## rock-salt CaO (Fm-3m)
derived from diffusion Monte Carlo on cohesion (with LDA's fixed nodes) and from the RPA on formation and cohesion (on r2SCAN's orbitals) results
RPA underestimate of E<sub>coh</sub>: 0.25 eV per atom

## Si<sub>2</sub>O<sub>3</sub>S (P2<sub>1</sub>)
derived from diffusion Monte Carlo on cohesion (with LDA's fixed nodes) and from the RPA on formation and cohesion (on r2SCAN's orbitals) results
RPA underestimate of E<sub>coh</sub>: 0.29 eV per atom

## alpha-boron suboxide
derived from diffusion Monte Carlo on cohesion (with LDA's fixed nodes) and from the RPA on formation and cohesion (on r2SCAN's orbitals) results
RPA underestimate of E<sub>coh</sub>: 0.41 eV per atom

## Al<sub>2</sub>Mg<sub>2</sub>C<sub>2</sub>S (R-3m)
derived from diffusion Monte Carlo on cohesion (with LDA's fixed nodes) and from the RPA on formation and cohesion (on r2SCAN's orbitals) results
RPA underestimate of E<sub>coh</sub>: 0.24 eV per atom

## Sb2TeS2O14 (C2/m)
derived from diffusion Monte Carlo on cohesion (with LDA's fixed nodes) and from the RPA on formation and cohesion (on r2SCAN's orbitals) results
RPA underestimate of E<sub>coh</sub>: 0.25 eV per atom

## B<sub>6</sub>Sb (R-3m)
derived from diffusion Monte Carlo on cohesion (with LDA's fixed nodes) and from the RPA on formation and cohesion (on r2SCAN's orbitals) results
RPA underestimate of E<sub>coh</sub>: 0.34 eV per atom